DFT results

- F₂Ir₂SeTe [P3m1], P3m1 atomic arrangement with 25% mixed pairs: PET-OMAD-S (machine-learned potential) (remark: doubtful: it includes the strain energy of another functional's geometry) energy difference ΔE with respect to the P3m1 arrangement having 50% dissimilar-atom pairs 362.6 meV/atom